Formula & System & Functional & Remark & Fractional coverage based on van der Waals radii & Maximum pinhole diameter [angstrom] & ⟨z$_{top}$⟩ of the adsorbed molecules relative to the surface [angstrom] \\
\hline
clean copper (111) surface & inhibitor layer of isopropanol (bound by iPrOH → C3H7O* + ½ H2), A = 1.48 nm², θ = 0.7 molecules nm⁻² & r²SCAN+rVV10 & - & 0.16 & 9.2 & 4.3 \\
GaN(0001), with OH on three in four of the top Ga atoms and H2O on the rest & inhibitor layer of butanethiol (bound by BuSH + OH* → C4H9S* + H2O), 1.05 nm² cell, 1.0 molecules per nm² & r²SCAN+rVV10 & the slab has a lower form; this layer may not form & 0.26 & 6.6 & 4.5 \\
Si$_{0.5}$Ge$_{0.5}$(100) whose mixed Si-Ge dimers bear OH on Si and H on Ge, on alternating sides of the row & inhibitor layer of aniline (bound by aniline → C6H6N* + H*, opening a bond of the surface), A = 1.22 nm², θ = 0.8 molecules nm⁻² & r²SCAN+rVV10 & this layer may not form & 0.25 & 8.8 & 3.9 \\
amorphous HfO2 with 6.7 OH per nm² & inhibitor layer of FC6H4NH2 (bound by FC6H4NH2 + OH* → C6H5NF* + H2O), 1.19 nm² cell, 0.8 molecules per nm² & r²SCAN+rVV10 & one patch of a glass that a learned potential made & 0.29 & 7.8 & 3.0 \\